Computed values

1. a single Pt adatom on Au(111) under 1.5% of biaxial compression: r2SCAN+rVV10 (remark: this method missed its lab check on metal adatoms) E$_{ad}$, free-atom reference (negative for exothermic adsorption) -4.083 eV